Calculated properties

Q: What does TM give for Pd replacing Ta (PdTa) (6-fold site) in Ta₄AlC₃ [#194] (doped with 3.12% palladium)?
A: The density of states within about 0.4 eV of the Fermi level is 0.315 states/eV per atom.

Q: What does HSE06 hybrid DFT give for a neutral Mg vacancy in SrMg2ScAu4 [R-3m] (32-atom cell)?
A: The density of states within about 0.4 eV of the Fermi level is 0.437 states/eV per atom.

Q: What does DFT (PBEsol) give for Sc₂CuAl [#123]?
A: The density of states within about 0.4 eV of the Fermi level is 0.733 states/eV per atom.

Task: estimate the HSE06 hybrid DFT result for Fe8Pt6CoPd [P-1] (remark: doubtful: the cells may differ in a second way, such as a distortion that only some of them made, so their differences needn't come from the stated change).
Answer: density of states within about 0.4 eV of the Fermi level 0.217 states/eV per atom and spin polarisation near the Fermi level -21.01 %

Task: estimate the DFT (PBEsol) result for a neutral Cu vacancy (site 1 of 2) in Cu3GeTe4 [I-42m] (32-atom cell).
Answer: density of states within about 0.4 eV of the Fermi level 0.471 states/eV per atom

Task: estimate the HISS result for a neutral Ga vacancy in SrCuGaSi2 [I-4m2] (25-atom cell).
Answer: density of states within about 0.4 eV of the Fermi level 0.199 states/eV per atom

Task: estimate the DFT-LDA result for a neutral S vacancy defect (VS) (site 2 of 3) in TaSnS₃Se [#156] (24 atoms per supercell) (remark: doubtful).
Answer: density of states within about 0.4 eV of the Fermi level 0.313 states/eV per atom

Q: What does r2SCAN meta-GGA give for Mg₂CuPt₁₁Ga₂ [#107] (middle impurity pair)?
A: The density of states within about 0.4 eV of the Fermi level is 0.620 states/eV per atom and the interaction energy of the pair (negative for attraction) is -0.473 eV.